First-principles data

| compound | space group | system | theory | result |
|---|---|---|---|---|
| cubic perovskite potassium magnesium trichloride | - | - | the Bethe-Salpeter equation (on r2SCAN's bands, from G0W0's gap) | calculated energy of the lowest optically active exciton (with Eg from G0W0) 7.50 eV |
| Ba2Rb2PI3 | No. 166 | element: Ba | r2SCAN+rVV10, harmonic | r2SCAN+vdW frequency of the lowest optical mode at Γ (imaginary modes shown as negative) 34 cm⁻¹; highest zone-centre mode frequency from r²SCAN, neglecting LO–TO splitting 223 cm⁻¹; min. cell-doubling phonon freq. (r2SCAN, imaginary as negative) 17 cm⁻¹; frequency of the most unstable phonon mode from r2SCAN (negative, or 0 if all modes are stable) 0 cm⁻¹; highest phonon frequency calculated with r2SCAN 237 cm⁻¹; average phonon frequency (r2SCAN) 84 cm⁻¹ |